## Cu (Fm-3m), Mo-F pair (Mo on Cu's site and F on Cu's site), 108-site supercell
r2SCAN results
remark: not checked against measurements; only an order of magnitude, with no vibrational entropy
log10 of the equilibrium association constant K = [XY]/([X][Y]) in dilute solution at 100 °C (pair and free-solute concentrations per host atom): 3.0
log10 of the equilibrium association constant K = [XY]/([X][Y]) in dilute solution at 400 °C (pair and free-solute concentrations per host atom): 1.7

## copper dialuminide (CuAl$_{2}$) (I4/mcm), C_i-N_i defect pair, θ phase structure, 96-site supercell
PBEsol on rescaled r2SCAN geometries results
remark: not checked against measurements; only an order of magnitude, with no vibrational entropy
log10 of the equilibrium association constant K = [XY]/([X][Y]) in dilute solution at 100 °C (pair and free-solute concentrations per host atom): 4.8
log10 of the equilibrium association constant K = [XY]/([X][Y]) in dilute solution at 400 °C (pair and free-solute concentrations per host atom): 3.1

## aluminium (Al) (Fm-3m), Mn_Al + N_i defect complex, 108-site supercell
PBEsol on rescaled r2SCAN geometries results
remark: not checked against measurements; takes r2SCAN's k-mesh correction, which is too large for this functional; may not be converged with the k-mesh; only an order of magnitude, with no vibrational entropy
log10 of the equilibrium association constant K = [XY]/([X][Y]) in dilute solution at 100 °C (pair and free-solute concentrations per host atom): 2.2
log10 of the equilibrium association constant K = [XY]/([X][Y]) in dilute solution at 400 °C (pair and free-solute concentrations per host atom): 1.7

## Ir (Fm-3m), Al-C pair (Al on Ir's site and interstitial C), 108-site supercell
RPBE on rescaled r2SCAN geometries results
remark: not checked against measurements; the interaction reaches far, so further shells and periodic images may matter; only an order of magnitude, with no vibrational entropy
log10 of the equilibrium association constant K = [XY]/([X][Y]) in dilute solution at 100 °C (pair and free-solute concentrations per host atom): 3.2
log10 of the equilibrium association constant K = [XY]/([X][Y]) in dilute solution at 400 °C (pair and free-solute concentrations per host atom): 2.3